Calculated properties

r2SCAN molecular dynamics predicts that the recoil ejection of SiF from the surface of Si(110), with one H on each top Si atom, then modified (H replaced by F: 4.8 per nm²) (kick along the outward normal to the group SiF as a whole, which has 3 Si-Si bonds to the surface and whose Si lies 1.29 Å below the highest atom, 1.25 nm² cell at 0 K, one trajectory after a recoil of 9.502 eV) has a potential energy gain after 8.55 fs of 0.91 eV, a potential energy gain after 17.49 fs of 2.47 eV, a potential energy gain after 27.99 fs of 4.22 eV, a potential energy gain after 41.49 fs of 5.66 eV, a potential energy gain after 56.49 fs of 6.37 eV and a potential energy gain after 75.99 fs of 6.92 eV.
DFT-r2SCAN predicts that GaN (F-43m) (in tension along [111], other stresses relaxed) has a stiffness of the softest long-wavelength acoustic mode at a tensile strain of 12.5% of 45.9 GPa.
transition-state theory on r2SCAN+rVV10 with RPBE's prefactor predicts that Ta/Ni(111) (single adatom, 1.5% biaxial compression) (remark: not checked against measurements) has a jump rate per path along the easiest diffusion direction at 25 °C of 3.9e+10 s⁻¹ and a jump rate per path along the easiest diffusion direction at 100 °C of 9e+10 s⁻¹.
DFT-r2SCAN gives an O atom (bonded to 3 Ga at 1.82 to 1.95 Å) (the higher in coupling of 2 such) in am-Ga2O3 (defect-free quenched configuration #8) (remark: such values missed their lab check; a learned potential made the glass) a ¹⁷O C_Q of 5.56 MHz and an EFG tensor asymmetry of 0.52.
DFT-r2SCAN gives oxygen interstitial near the heterointerface of an amorphous Al2O3 film on amorphous InGaZnO4 (6.0 Å into the amorphous InGaZnO4 from interface 2, bonded to 2 O at charge +2, bonded to 1 Ga + 3 In + 1 Zn at charge -2, Fermi level at the VBM of amorphous InGaZnO4, against O2 molecules) (remark: one site in one model; the defect moves or rebonds away from this site; not checked against measurements) a defect formation energy in charge state 0 of 0.92 eV.
LC-ωPBE-D3(BJ)/SMD//B3LYP-D4 gives the aqueous cleavage of the Si-H bond of Si(OSiH3)2(SiH3)-H (a cluster model of silicon's native oxide) by OH⁻ with N(CH3)4⁺ (3 further explicit waters, etchant at 1 mol/L, its parts already together, associative path) (remark: this method missed its lab check; in ωB97M-V/SMD it lies below a neighboring minimum, so is no barrier from that side) a relative Gibbs energy of the third transition state (hydrogen transfer, 25 °C, separated reactants = 0) of 7.5 kJ mol⁻¹.
DFT-r2SCAN gives Co substituting for Si at the coincidence interface of B20 CoSi(001) with Ti(0001) (one antisite atom per 1.15 nm², matched at 6:15 surface cells, rotated by 0°, Ti strained by 3.4% and -0.5%) (remark: not checked against measurements; an idealized interface, with no sites tried inside the Ti; the partner has distorted; r2SCAN probably overstates its magnetism; a lower structure may exist; the host has moments that may be an artifact; the interface was relaxed in a higher electronic state; the conductor would break within itself first) a free-surface segregation energy from a substitutional site in bulk CoSi (negative if bound) (antisite atom on the Ti fracture surface) of 0.42 eV.
HSE06-D3(BJ) on r2SCAN+rVV10 geometries predicts that a bilayer of GaSe-type In2SSe (S-In-In-Se from the bottom) midway between AbbA BaaB and AbbA CbbC stacking (sites labeled bottom to top, uppercase for anions and lowercase for cations) (remark: not checked against measurements) has a potential step ΔV (upper minus lower vacuum) of 355.3 mV.
DFT-PBEsol gives Ni randomly substituted for Ru in elemental ruthenium (Ru) (P63/mmc) (12.0 defects per 100 lattice sites) a root mean square deviation (RMSD) of atomic positions from the lattice sites of 0.03 Å and a maximum principal strain of any cell against the equal-volume ideal crystal, uncertainty up to 2 percentage points of 0.2 %.
optB88-vdW//rev-vdW-DF2 gives the reaction H2* + Cl* → HCl* + H* on Si-terminated NiSi2(111) precovered with 9.5 Cl per nm² (surface cell area 1.15 nm²) (remark: not checked against measurements; the surface itself rearranges) an energy of reaction with all species adsorbed separately of 0.04 eV.
DFT-HSE06 gives a Si monovacancy in zircon-type hafnium(IV) silicate (charge +2, spin 2, about Cs symmetry, nucleus: O with 1 Si at 1.65 Å and 2 Hf at 2.15 to 2.25 Å, 2.59 Å from the atom with the most spin) (remark: a lower, rearranged state exists; the state is in doubt) a smallest-magnitude principal value of the ¹⁷O hyperfine tensor of 2.19 MHz, an intermediate-magnitude principal value of the ¹⁷O hyperfine tensor of -11.5 MHz, a principal component of A(¹⁷O) with the largest absolute value of -11.9 MHz and a core-polarization contribution to the ¹⁷O isotropic hyperfine coupling constant of 7.71 MHz.
ωB97M-V/C-PCM//B3LYP-D4 gives the aqueous reaction H2O + Al(NH2)2(NH3)(NHAl(NH2)2(NH3)) → Al(OH)(NH2)2(NH3) + Al(NH2)3(NH3) (undissociated molecules at 1 mol/L in pure water, no explicit solvent) (remark: checked against only a few measurements) a Δ_rG(25 °C) of -51.4 kJ mol⁻¹.